Calculated properties

With r²SCAN, we obtain for MgCd2Se3 (P3m1) a calculated minimum vertical band gap of 1.522 eV.

Calculations on K2CP2 (I4/mmm) with DD-r2SCANH yield a calculated minimum vertical band gap of 3.445 eV.

With HSE06, we obtain for AuInGeSe2S2 (C2) (+1.6% [100] uniaxial strain) a calculated minimum vertical band gap of 1.776 eV, a strain-induced change in total energy of 1.222 meV atom⁻¹ and a uniaxial stress σ (positive in tension) of 1.025 GPa.

With HSE03, we obtain for MgIn2Se2Te2 (C2) a calculated minimum vertical band gap of 1.696 eV.